First-principles data

With rev-vdW-DF2, we obtain for the band of the antisymmetric Si-H stretch of SiH2 bonded to Cl and Sn (one mode per cell) at the reacting site after the step SiH2Cl2(g) → SiH2Cl* + Cl* (at the two atoms of one dimer (bare Si and bare Sn)) on otherwise H-covered Si(001)-2×1 (2.4 nm² cell) (remark: the product may have lower forms) a harmonic wavenumber of 2153 cm^-1.
With r2SCAN+rVV10, we obtain for a gain peak (mostly the scissor of NH2 bonded to Hf) in the infrared difference spectrum (after less before, reacting groups only, field normal to the surface, 20 cm-1 line width) of the step O-HfCl3* + NH3 → O-HfCl2(NH2)* + HCl (earlier: HfCl4 binds at O-H and loses Cl as HCl) on hydroxylated α-cristobalite SiO$_2$(101) (single silanols, 4.9 OH/nm²) (computational cell 1.6 nm² in area) (remark: such values missed their lab check in r2SCAN+rVV10; the product may have lower forms) a harmonic wavenumber of 1537 cm^-1.
With HSE06 at r2SCAN's lattice, we obtain for a N interstitial adjacent to a N interstitial ($\mathrm{N_{i}}$–$\mathrm{N_{i}}$) in monoclinic hafnium oxide (charge +2, at a 3-fold site of O, C1 symmetry, local vibrational mode: the 3rd highest of 4) (remark: its lab check passed, but had no case like this) a harmonic wavenumber of 1152 cm^-1.
With HSE06 at r2SCAN's lattice, we obtain for a N self-interstitial ($\mathrm{N_{i}}$) in alpha-gallium nitride (charge 0, Cs symmetry, local vibrational mode: the 3rd highest of 4, in a phonon gap) (remark: its lab check passed, but had no case like this) a harmonic wavenumber of 447 cm^-1.
Calculations on Ti on Si's site next to interstitial H in β-Si3N4 (P63/m) (charge -2, Cs symmetry, local vibrational mode: the 3rd highest of 7) with PBEsol at r2SCAN's lattice yield a harmonic vibrational frequency (84-site supercell, single k-point) of 1394 cm^-1.
Calculations on the band of the Ge-H stretch of GeH bonded to three Ge (4 modes per cell) at the reacting site after the step Ge-H* + Hf(NEtMe)4 → Ge-Hf(NEtMe)3* + HNEtMe on H-terminated Ge(100)-(2×1) (one H per dimer atom) (computational cell 1.3 nm² in area) with PBEsol (remark: the product may have lower forms) yield a harmonic freq. (intensity-weighted avg.) of 1970 cm^-1.
Calculations on a H interstitial adjacent to an O interstitial ($\mathrm{H_{i}}$–$\mathrm{O_{i}}$) in 4H-silicon carbide (4H polytype, charge -1, Cs symmetry, local vibrational mode: the 4th highest of 4, an asymmetric C-O-Si stretch) with r2SCAN (remark: the structure may be metastable in r2SCAN) yield a harmonic wavenumber of 1238 cm^-1, a harmonic vibrational frequency with ¹⁸O substituted for ¹⁶O at the defect O atom of 1195 cm^-1 and a harmonic LVM frequency ω with ¹³C instead of ¹²C at one C neighbor 1.41 Å from the defect O atom of 1222 cm^-1.
With rev-vdW-DF2, we obtain for the band of the antisymmetric Mo-O stretch of O bonded to two Al and Mo (mixed with the bend of OH bonded to two Al; skeletal bend at Al bonded to six O; one mode per cell) at the reacting site after the step O-H* + O-MoF5* → (O)2MoF4* + HF (earlier: MoF6 binds at O-H and loses F as HF) on hydroxylated α-Al$_2$O$_3$(0001) surface with 15.3 bridging OH groups per nm² (computational cell 1.4 nm² in area) (remark: such values missed their lab check in r2SCAN+rVV10; the product may have lower forms; less sure, as it couples to atoms that were held) a harmonic wavenumber of 719 cm^-1.
With RPBE at r2SCAN's lattice, we obtain for interstitial N in beta-Ga2O3 (C2/m) (charge +2, C1 symmetry, local vibrational mode: the highest of 2, mainly a stretch of O-N) (remark: its lab check passed, but had no case like this) a harmonic wavenumber of 1224 cm^-1.
Calculations on gaseous RhS2 (name: rhodium disulfide) with ωB97X-D3(BJ) (remark: a ground state's spin is unsure; a species has a lower, rearranged form) yield a harmonic frequency ω_1 (of 3 modes, lowest first) of 158 cm^-1, a harmonic frequency ω_2 (of 3 modes, lowest first) of 462 cm^-1 and a harmonic frequency ω_3 (of 3 modes, lowest first) of 538 cm^-1.
Calculations on Sn substituting for Ga adjacent to a H interstitial ($\mathrm{Sn_{Ga}}$–$\mathrm{H_{i}}$) in zinc-blende gallium arsenide (charge 0, C3v symmetry, local vibrational mode: the highest of 2, mainly a stretch of Sn-H) with HSE06 at r2SCAN's lattice yield a harmonic vibrational frequency (64-site supercell, single k-point) of 1445 cm^-1.
With RPBE at r2SCAN's lattice, we obtain for a H interstitial ($\mathrm{H_{i}}$) in wurtzite beryllium oxide (charge -1, C3v symmetry, local vibrational mode: the highest of 2, 2-fold degenerate) a harmonic wavenumber of 2036 cm^-1.